Calculated properties

Task: estimate the r2SCAN result for the Ru3ZnSi2 (101) surface (P4/mmm) (11.1 Å slab) (remark: doubtful).
Answer: density of states within about 0.2 eV of the Fermi level 0.597 states/eV per atom

Q: What does r2SCAN give for the Sc2TiRh3 (101) surface (P4/mmm) (11.9 Å slab)?
A: The density of states within about 0.2 eV of the Fermi level is 0.673 states/eV per atom.